DFT results

Formula & Space group & System & Theory & Remark & Result \\
\hline
PtGa & - & (110) film, about 10 Å thick, with Ge for the outermost Ga & PBEsol & - & electronic density of states near the Fermi level (within about 0.2 eV) 0.391 states/eV per atom \\
Mn₂Au₅ & C2/m & - & LDA & - & electronic density of states near the Fermi level (within about 0.2 eV) 0.361 states/eV per atom; spin polarisation of the electronic states near the Fermi level -18.66 %; largest single-site spin moment (m_max) 3.882 Bohr magnetons \\
Mo₆C₅ (110) surface & C2/m & film 4.4 angstroms in thickness & r2SCAN & - & electronic density of states near the Fermi level (within about 0.2 eV) 0.746 states/eV per atom \\
Mo₂GeSi₃ (010) surface & Amm2 & film 6.8 angstroms in thickness & PW91 & - & electronic density of states near the Fermi level (within about 0.2 eV) 0.605 states/eV per atom \\
Fe₃Co₂ (0001) surface & R3̄m & film 12.3 angstroms in thickness & r2SCAN & - & electronic density of states near the Fermi level (within about 0.2 eV) 0.541 states/eV per atom; spin polarisation of the electronic states near the Fermi level -56.96 %; largest single-site spin moment (m_max) 2.882 Bohr magnetons \\
YMoSe₃ & P3m1 & - & LDA & - & electronic density of states near the Fermi level (within about 0.2 eV) 0.873 states/eV per atom; spin polarisation of the electronic states near the Fermi level -0.46 %; largest single-site spin moment (m_max) 0.119 Bohr magnetons \\
C14 Laves phase KAu₂ (101̄0) surface & - & film 10.0 angstroms in thickness & PW91 & doubtful & electronic density of states near the Fermi level (within about 0.2 eV) 0.265 states/eV per atom \\
tin monocarbide (SnC) & P3m1 & - & LDA & - & electronic density of states near the Fermi level (within about 0.2 eV) 0.091 states/eV per atom \\